DFT results

Crystal	Case	Theory	Remark	Filled KS defect level referenced to the conduction-band minimum, charge -1 [eV]
V_OH defect (one H inside an O vacancy) in a-In-Si-Zn-O with In:Si:Zn = 3:1:2	averaged across sites	HSE06 (relaxed in HSE06)	a learned potential made the glass; not checked against measurements; leaves out levels buried in the valence band, so may be too shallow; some of its traps are shallow in r2SCAN, and may ionise in a larger cell	-0.94